Simulation summary

Al5InP6 (aluminum indium phosphide) in Cm, (010) surface plane, 11.7 Å slab | HSE | ionization potential 6.14 eV
cubic Laves phase Cu2Mg | GGA-PBE | lattice constant a 7.058 Å [experimental value: a = 7.03 Å (C15 (Cu2Mg type))]